DFT results

| Compound | System | Method | Remark | Formation energy (q = -2) [eV] |
|---|---|---|---|---|
| missing silicon atom near the interface of pseudomorphic Si0.5Ge0.5 on Si(001) | 2.0 Å into the Si from interface 1, at a site bonded to 4 Si, Fermi level at the VBM of Si0.5Ge0.5, against Si | r2SCAN | one site in one model; not checked against measurements | 4.05 |